Calculated properties

Crystal, System, Theory, Remark, Result
"InGaZnO₄ (amorphous, low density, 5.24 g/cm³)", "O atom (neighbours Zn at 1.89 Å (which has 3 O), In at 2.11 Å (5 O), In at 2.17 Å (5 O); 2.7 Å from the defect) at an O vacancy (charge 0; the missing O was bonded to 2 Ga and 1 Zn; nearest metals Ga at 1.4 Å, Ga at 1.6 Å, Zn at 2.2 Å, Ga at 3.3 Å and In at 3.3 Å), 1 eV broadening, energy scale calibrated to ZnO's measured peak", r2SCAN with a full core hole, not checked against measurements; a learned potential made the glass, peak cross-section of the O K-edge absorption (1st of 2 peaks) 1.19 Mb; peak cross-section of the O K-edge absorption (2nd of 2 peaks) 0.63 Mb
amorphous In-Ga-Zn oxide (In:Ga:Zn = 2:2:1), "mean spectrum of 8 random O atoms, defect-free, quenched sample 8, 1 eV broadening, energy scale calibrated to ZnO's measured peak", r2SCAN with half a core hole, not checked against measurements; a learned potential made the glass, peak cross-section of the O K-edge absorption (1st of 2 peaks) 0.90 Mb; peak cross-section of the O K-edge absorption (2nd of 2 peaks) 1.13 Mb
amorphous phase of In-Ga-Zn-O with 2:3:1 cation stoichiometry, "O atom (of a hydroxyl; neighbours Ga at 1.88 Å (which has 5 O), In at 2.21 Å (6 O); H at 0.971 Å; 0.97 Å from the defect) at interstitial H (charge +1; as a hydroxyl; nearest metals Ga at 2.4 Å, In at 2.4 Å, Zn at 2.5 Å, Ga at 2.6 Å and Ga at 2.9 Å), 1 eV broadening, energy scale calibrated to ZnO's measured peak", LAK with a full core hole on r2SCAN geometries, not checked against measurements; a learned potential made the glass, peak cross-section of the O K-edge absorption (1st of 3 peaks) 1.40 Mb; peak cross-section of the O K-edge absorption (2nd of 3 peaks) 0.92 Mb; peak cross-section of the O K-edge absorption (3rd of 3 peaks) 0.56 Mb
amorphous phase of In-Ga-Zn-O with 1:4:1 cation stoichiometry, "O atom (of a hydroxyl; neighbours Ga at 1.91 Å (which has 4 O), Ga at 1.93 Å (5 O); H at 0.983 Å; 0.98 Å from the defect) at interstitial H (charge +1; as a hydroxyl; nearest metals Ga at 2.4 Å, Ga at 2.4 Å, Ga at 2.8 Å, Zn at 2.9 Å and Ga at 3.0 Å), 1 eV broadening, energy scale calibrated to ZnO's measured peak", r2SCAN with half a core hole, not checked against measurements; a learned potential made the glass, peak cross-section of the O K-edge absorption (the only peak) 1.56 Mb